## VCr3O6 (R3)
DFT (r2SCAN) results
maximum spin magnetic moment on a single atom: 2.870 Bohr magnetons

## CaFeOS (Cmc21), (001) in-plane biaxial strain of -1.5%, no out-of-plane cell relaxation
vdW-DF-cx results
maximum spin magnetic moment on a single atom: 2.898 Bohr magnetons